Simulation summary

formula & symmetry & system & theory & ħω of Cl (softer of two modes perpendicular to the path, fixed host) [meV] & energy ħω of the higher of the two Cl modes transverse to the diffusion path (frozen lattice) [meV] \\
\hline
AlN2Ti & I4_1/amd & interstitial chlorine (Cl_{i}) diffusion, kick-out ground state (Cl substituting for N, the N ejected), highest-energy transition state for 2D diffusion within the (001) plane, 2 Al, 4 N and 3 Ti neighbours of Cl, N atoms pushed off their sites & r²SCAN & 56 & 57 \\